First-principles data

Calculations on MgBeTe2 (I-42d) with r2SCAN meta-GGA yield a formation energy of -0.7 eV per atom.